DFT results

Formula; Space group; Method; Calculated energy gap [eV]
ordered Mg0.5Hg0.5Cl2; P-4m2; HSE06@PBE; 3.7